First-principles data

When ReAgKBr3Cl3 [P1, #1] is calculated with r2SCANh (remark: doubtful: it includes the strain energy of another functional's geometry), the alloy formation enthalpy from the P312 parent compounds KAgReCl6 and KAgReBr6 is -2.053 meV/atom.